Calculations on gaseous PCl2(OSiMe3)⁺ (doublet, cation of: dichloro(trimethylsiloxy)phosphine) with ωB97X-D3(BJ) yield a Hirshfeld spin population on the trimethylsiloxo ligand of 0.15.